Simulation summary

tetragonal Pt-Ag-Cu compound Pt$_2$AgCu$_5$ in I4/mmm
functional: PET-OMAD-S (machine-learned potential)
remark: without LO-TO splitting
ω$_{max}$(Γ): 254 cm^-1

monoclinic yttrium molybdenum tungsten oxide (Y$_2$MoWO$_8$) in C2
functional: OFR2
net magnetization: 0.17 μ_B/atom

monoclinic Mo-W-Ru-Ni compound Mo$_2$WRu$_3$Ni$_6$ in C2/m
functional: rev-vdW-DF2
density of electronic states g(E) within roughly 0.4 eV on either side of the Fermi level: 0.902 states/eV per atom

orthorhombic cesium silver iodide (CsAg$_2$I$_3$) in Immm
functional: SevenNet-0+D3(BJ) (machine-learned potential)
remark: without LO-TO splitting
ω$_{max}$(Γ): 111 cm^-1

tetragonal Ba-Na-La compound BaNa$_2$La in P4/mmm
functional: PET-OMAD-S (machine-learned potential)
V/N: 39.6 Å³ per atom

rhombohedral Al-Sn compound Al$_6$Sn$_5$ in R-3c
functional: GGA-PBEsol
remark: doubtful: the gap is so narrow that the bands may be inverted
average electron effective mass: 0.18 m₀

orthorhombic Hf-Nb-Pd compound HfNb$_5$Pd$_2$ in Immm
functional: HSE12
remark: doubtful: the cell and its end members may not have kept one structure
excess enthalpy over a mechanical mixture of Cmmm Nb$_3$Pd and Cmmm Hf$_3$Pd: 108.8 meV per atom

rhombohedral cesium rubidium indium iodide (CsRb$_2$InI$_6$) in R3, in the unit cell of CsRb$_2$YI$_6$
functional: DD-RSH-CAM
calculated energy band gap: 4.28 eV